DFT results

r2SCAN predicts that a-In-Ga-Mg-O (In:Ga:Mg = 1:1:1) containing an H_i defect (charge +1, hydroxyl O bonded to Mg at 2.04 Å and In at 2.19 and 2.51 Å, next O at 2.0 Å from H) (remark: a learned potential made the glass; this method's wavenumbers just missed their lab check) has a harmonic O-H stretch wavenumber of 3498 cm-1, a O-H bond length of 0.978 Å and a Bader charge of H of 0.58 e.
r2SCAN gives V_O–H complex near the a-Al$_2$O$_3$/a-InGaZn$_4$O$_7$ interface (0.4 Å into the a-Al$_2$O$_3$ from interface 2) (remark: one site in one model; the passivant doesn't stay bonded at the defect; this method missed its lab check) a harmonic O-H stretch wavenumber (charge state +3) of 3115 cm-1, an anharmonic O-H stretch wavenumber (charge state +3) of 2749 cm-1, a harmonic O-D stretch wavenumber (charge state +3) of 2268 cm-1 and an anharmonic O-D stretch wavenumber (charge state +3) of 2078 cm-1.